First-principles data

P in Si(001) at −3.5% strain under Sb at Δμ = −0.02 eV by r2SCAN -> excess surface free energy per unit area 0.363 J/m², clearing chemical potential -0.966 eV, margin to a phase boundary 0.95 eV, ΔE<sub>seg</sub> -0.393 eV